Simulation summary

Crystal; Space group; System; Functional; Result
trigonal In3Al3P2Sb4; P3m1, no. 156; under 3 GPa; DFT (r2SCAN); volume 27.7 Å³ per atom
YMo2B6; P6/mmm; -; DFT-PBEsol; bulk modulus 262 GPa